{"compound": "AgBaMg3", "space_group": "P6_3/mmc", "method": "DFT-r2SCAN", "density ρ [g/cm^3]": 3.73}
{"compound": "Ga3YZn", "space_group": "C2", "method": "DFT-r2SCAN", "remark": "elastically unstable", "density ρ [g/cm^3]": 6.55}
{"compound": "C2La4Se", "space_group": "R-3m", "method": "r2SCAN+rVV10", "remark": "elastically unstable", "density ρ [g/cm^3]": 5.90}
{"compound": "Pb5As3O9Cl", "space_group": "P63/m", "method": "DFT-r2SCAN", "density ρ [g/cm^3]": 7.24, "measured": "density = 7.265 g/cm³ (finnemanite, single crystal)"}